Simulation summary

Compound & System & Theory & Remark & Barrier to hop into a neighbouring Zr vacancy [eV] \\
\hline
Si at an Zr site in a-Zr$_{41}$Si$_{11}$N$_{48}$ & sample mean, one value per site & RPBE on r2SCAN geometries & not checked against measurements; a learned potential made the glass; sites were chosen for an easy hop of the host's atom & 1.46 \\